Simulation summary

* SiI3N(CH3)2(a) → SiI2N(CH3)2(a) + I(a) on the Si-terminated (112) face of the tetragonal polymorph of WSi2: RPBE//rev-vdW-DF2 (remark: the reactant is unbound in this method, so this means little) activation barrier from the adsorbed reactant 0.26 eV